{"formula": "Zr6ZnSb2", "sg": "P31m", "case": "neutral Zr vacancy (11-fold site), 27-atom cell", "xc": "hybrid DFT (HSE06)", "electronic DOS in a window of about ±0.4 eV centered on the Fermi energy [states/eV per atom]": 0.627}
{"formula": "Ta2Sn3S2Se8", "sg": "#156", "case": "substitutional bromine impurity at the sulfur site (next to 3 Ta), substitution level 1/6", "xc": "HSE03", "electronic DOS in a window of about ±0.4 eV centered on the Fermi energy [states/eV per atom]": 0.260}
{"formula": "BaHfAs2", "sg": "#12", "xc": "DFT (r2SCAN)", "electronic DOS in a window of about ±0.4 eV centered on the Fermi energy [states/eV per atom]": 0.145, "G_VRH [GPa]": 43.59, "aggregate Young's modulus Y (VRH) [GPa]": 108.2, "polycrystalline Poisson's ratio ν (Hill average)": 0.240, "aggregate compressional wave velocity VP [km s⁻¹]": 4.191, "transverse acoustic velocity vT in polycrystalline form [km s⁻¹]": 2.449}
{"formula": "RuO2", "sg": "#136", "case": "substitutional hydrogen impurity at the oxygen site, substitution level 1/16", "xc": "DFT (r2SCAN)", "electronic DOS in a window of about ±0.4 eV centered on the Fermi energy [states/eV per atom]": 0.592}
{"formula": "Nb14PtSn", "sg": "#65", "xc": "r2SCAN-L", "electronic DOS in a window of about ±0.4 eV centered on the Fermi energy [states/eV per atom]": 1.046}
{"formula": "CaHf3N4", "sg": "#194", "case": "neutral interstitial nitrogen, simulation box of 48 atoms", "xc": "DFT-PBEsol", "electronic DOS in a window of about ±0.4 eV centered on the Fermi energy [states/eV per atom]": 0.213}
{"formula": "Zr5C4N", "sg": "Immm", "case": "neutral C vacancy (site 2 of 2), 30-atom cell", "xc": "optB86b-vdW", "electronic DOS in a window of about ±0.4 eV centered on the Fermi energy [states/eV per atom]": 0.215}
{"formula": "TiW4Si10", "sg": "I4/mmm", "xc": "optPBE-vdW", "electronic DOS in a window of about ±0.4 eV centered on the Fermi energy [states/eV per atom]": 0.205}
{"formula": "Y2MnGa3", "sg": "#194", "xc": "DFT (r2SCAN)", "electronic DOS in a window of about ±0.4 eV centered on the Fermi energy [states/eV per atom]": 0.547, "spin polarisation of the electronic states near the Fermi level [%]": 7.48, "maximum local spin moment [μ_B]": 3.822}
{"formula": "Bi3Se4", "sg": "#166", "case": "substitutional phosphorus impurity at the selenium site (6-fold site), substitution level 1/16", "xc": "GAM", "electronic DOS in a window of about ±0.4 eV centered on the Fermi energy [states/eV per atom]": 0.338}
{"formula": "PtPd4InGe", "sg": "#123", "case": "neutral indium-on-palladium antisite defect, simulation box of 28 atoms", "xc": "r2SCAN+rVV10", "electronic DOS in a window of about ±0.4 eV centered on the Fermi energy [states/eV per atom]": 0.204}
{"formula": "SrCa3Zn", "sg": "Cm", "case": "neutral Sr interstitial, 30-atom cell", "xc": "r2SCAN+SOC", "electronic DOS in a window of about ±0.4 eV centered on the Fermi energy [states/eV per atom]": 1.036}
{"formula": "NiCu7", "sg": "P2/m", "case": "neutral Ni vacancy, 32-atom cell", "xc": "DFT (r2SCAN)", "electronic DOS in a window of about ±0.4 eV centered on the Fermi energy [states/eV per atom]": 0.402}
{"formula": "Hf2Mo2C3", "sg": "#2", "case": "neutral vacancy on the carbon sublattice (next to 4 Hf and 2 Mo), simulation box of 35 atoms", "xc": "DFT (r2SCAN)", "electronic DOS in a window of about ±0.4 eV centered on the Fermi energy [states/eV per atom]": 0.391}
{"formula": "Ti5Te", "sg": "#65", "case": "neutral vacancy on the titanium sublattice (site 2 of 3), simulation box of 36 atoms", "xc": "DFT (r2SCAN)", "electronic DOS in a window of about ±0.4 eV centered on the Fermi energy [states/eV per atom]": 1.192}
{"formula": "La3RhAg2In3", "sg": "#157", "case": "substitutional zinc impurity at the indium site, substitution level 1/9", "xc": "DFT (r2SCAN)", "electronic DOS in a window of about ±0.4 eV centered on the Fermi energy [states/eV per atom]": 0.833}